Calculated properties

an O vacancy with added 2 H near the interface of orthorhombic Hf0.5Zr0.5O2(100) on amorphous SiO2, 1.9 Å into the amorphous SiO2 from interface 1; r²SCAN (remark: one site in one model; the passivant doesn't stay bonded at the defect; not checked against measurements); binding energy (positive if bound) relative to 2 separate atoms of interstitial H 2.8 Å into the amorphous SiO2 (Fermi level at mid-gap of orthorhombic Hf0.5Zr0.5O2): 1.07 eV